Compound	Symmetry	Functional	Heat of formation [eV/atom]
barium gallate	Ama2	DFT (r2SCAN)	-2.44
beryllium imide	P4/nmm	rev-vdW-DF2	-0.85